monoclinic hafnium oxide, Ca_{Hf}–H_{i} pair, μ_tot(q = +1) = 0 μB, μ_tot(q = 0) = 1 μB, q = 0 in a metastable atomic configuration by HISS (remark: one charge is never the lowest (negative U)) → mass-weighted displacement ΔQ between charge states +1 and 0 6.64 amu^½ Å, max. atomic displacement, +1/0 0.99 Å
4H-silicon carbide, P_{C}–C_{i} pair, k-type C site, M = 1 μB (q = +2), M = 0 μB (q = +1), metastable structure at q = +1 by HSE06 hybrid DFT (remark: the pair isn't bound at some charges) → mass-weighted displacement ΔQ between charge states +2 and +1 1.51 amu^½ Å, max. atomic displacement, +2/+1 0.33 Å
diamond cubic silicon, Ga_{Si}–Cr_{i} pair, total magnetization (μB): 4 for q = +1, 5 for q = 0 by HSE06 hybrid DFT → mass-weighted displacement ΔQ between charge states +1 and 0 1.22 amu^½ Å, max. atomic displacement, +1/0 0.08 Å